Calculated properties

orthorhombic CuGeAsTe in I2₁2₁2₁, (101) facet by r2SCAN+rVV10 => surface energy γ 0.65 J/m²
monoclinic MgSb₂Se₄ in C2/m by r2SCAN+rVV10 => incompressibility 28 GPa
orthorhombic GaLaBaO₄ in P2₁2₁2₁, (100) facet by DFT-r2SCAN => surface energy γ 1.09 J/m²
orthorhombic CuLaBaSe₃ in Pnma by r2SCAN+rVV10 => incompressibility 46 GPa
monoclinic TaCeO₄ by DFT-r2SCAN => incompressibility 144 GPa
monoclinic Sn₁₅Rh₈Nd₅ in Pm by DFT-r2SCAN (remark: 4f levels left out) => theoretical bandgap 0.00 eV
monoclinic Mo₇CrBr₁₆Cl₈ in Cm by r2SCAN+U+rVV10 => formation enthalpy -1.01 eV atom⁻¹
hexagonal Ni₅Sc in P6/mmm by DFT-r2SCAN => theoretical bandgap 0.00 eV
cubic Ga₂₆WAs₂₇ in F4̄3m by DFT-r2SCAN => mass per unit volume 5.42 g/cm³, energy relative to the most stable decomposition products 52 meV/atom, atomisation energy per atom 3.34 eV atom⁻¹
ZrBeSi in P63/mmc, (10-12) surface by DFT-r2SCAN => r2SCAN molecular adsorption energy of H₂ -0.50 eV
rhombohedral Sc₃SbTe₂ in R3̄m by r2SCAN+rVV10 => area-weighted mean surface energy from the Wulff construction 0.88 J/m², surface area fraction of the dominant form on the equilibrium crystal shape 46 %, equilibrium crystal shape (ECS) flatness 1, elongation ratio of the Wulff shape 1.13, Wulff shape sphericity Ψ 0.92, 5 nm particle formation energy -1.131 eV atom⁻¹
triclinic Nb₁₂MnBi₃O₃₆ in P1 by DFT-HSE06 => theoretical bandgap 2.69 eV
Ga2Hf5N3 in R-3m, compare: mixture by PBEsol against the same mixture relaxed again => PBEsol energy relative to the mixture of competing phases 18 meV/atom
orthorhombic Al₃ScN₄ in Amm2, (010) facet by DFT-r2SCAN => surface energy γ 2.15 J/m²
tetragonal Al₁₁BiSr₈O₂₄Se₂ in P4̄ by DFT-HSE06 => cell volume per atom 18.1 Å^3/atom
monoclinic Mn₂CuO₅ in C2/c by r2SCAN+U => maximum local magnetic moment 2.57 Bohr magnetons, magnetisation μ0M 0.75 T, energy of the lowest non-ferromagnetic order relative to the ferromagnetic state -52 meV per magnetic atom